a-HfO2 with a surface OH coverage of 6.7 per nm², reaction O-H* + HfCpCl3 → O-Hf(C5H5)Cl2* + HCl (HfCpCl3 = trichloro(cyclopentadienyl)hafnium) at a full inhibitor layer of bis(dimethylamino)dimethylsilane (bound by SiMe2(NMe2)2 + H* → SiC4H12N* + C2H7N; 1.7 per nm²), supercell area of 1.19 nm²
functional: r2SCAN+rVV10
remark: not checked against measurements; from a constrained structure, not a true saddle; one patch of a glass that a learned potential made; the top may be a constrained point on the way into the layer
transition-state energy referenced to the reactants at infinite separation: -0.23 eV
shift of the transition-state energy by the inhibitor, inhibited less uninhibited surface, each at its best site: 0.98 eV